Computed values

With r2SCAN, we obtain for YSc5Ir6 (#65) a V/N of 17.1 Å3/atom.